formula & case & theory & remark & breaking Al-C bond distance at the TS [Å] & transition-state imaginary-mode wavenumber with immobile slab atoms, sign dropped [1/cm] & q_ads(TS), net Bader charge [e] & zero-point energy contribution to the forward activation barrier [eV] \\
\hline
reaction AlH(Cp)* → AlH* + (Cp)* on Al/Ru-terminated RuAl(110) & - & rev-vdW-DF2 & - & 2.73 & 223 & 0.24 & -0.06 \\
the reaction AlH(CH3)* → AlH* + CH3* on Al-terminated D023-ZrAl3(110) & - & rev-vdW-DF2 & - & 2.62 & 54 & -0.75 & -0.03 \\
reaction Al(CH3)3* → Al(CH3)2* + CH3* on Rh(111) precovered with 1.3 acac per nm² & 1.57 nm² cell, acac: acetylacetonate & rev-vdW-DF2 & - & 2.54 & 47 & 0.81 & -0.02 \\
reaction AlH(EtCp)* → AlH* + (EtCp)* on Al-terminated Ni2Al3(10-11) & - & rev-vdW-DF2 & - & 2.40 & 65 & -1.16 & -0.11 \\
reaction Al(CH3)3* → Al(CH3)2* + CH3* on Al/Sc-terminated Al3Sc(111) precovered with 2.5 Me-amd per nm² & 2.03 nm² cell, Me-amd: N,N'-dimethylacetamidinate & rev-vdW-DF2 & the barrier may be too high, as the path starts above the reactants' lowest state; the surface itself rearranges; the layer rearranges into a higher form than its reference, and a lower one may exist & 2.57 & 133 & -1.00 & 0.02 \\
surface step Al(CH3CH(CH2)CH3)(Cp)* → Al(Cp)* + CH3CH(CH2)CH3* on the Al-terminated NiAl(100) surface & - & rev-vdW-DF2 & - & 3.60 & 56 & -3.32 & -0.03 \\
reaction Al(Cp)* → Al* + (Cp)* on Al/Cu-terminated θ-CuAl2(101) & - & rev-vdW-DF2 & - & 2.43 & 48 & -0.16 & -0.04 \\
decomposition of adsorbed Al(CH3)3 to adsorbed Al(CH3)2 and adsorbed CH3 on Mo(110) with 6.2 preadsorbed O atoms per nm² & 1.12 nm² cell & rev-vdW-DF2 & - & 2.58 & 135 & -0.02 & -0.02 \\
Al(C2H5)3Cl(ads) → Al(C2H5)2Cl(ads) + C2H5(ads) on η2-phase CuAl(001), Al/Cu-terminated, Miller indices referred to axes b < c < a & - & rev-vdW-DF2 & - & 2.44 & 83 & -1.01 & -0.02 \\